DFT results

compound	symmetry	system	functional	nearest-neighbour distance of Na in the bulk, charge state +1 [Å]	net charge on the sodium atom from Löwdin population analysis, for the bulk defect with total charge +1 [e]
Ge (germanium)	#227	interstitial Na at the perfect screw dislocation, Burgers vector 1/2⟨110⟩, line along ⟨110⟩, core structure: glide set, reconstructed with a double period, one defect per 16.1 Å of line	DFT (r2SCAN)	2.61	0.76
AlN (aluminium nitride)	#186	Na_i at the threading screw dislocation (b = c), [0001] Burgers vector, [0001] line, energetically preferred core among those found, defect–defect distance along the line 10.0 Å	DFT (r2SCAN)	2.10	0.89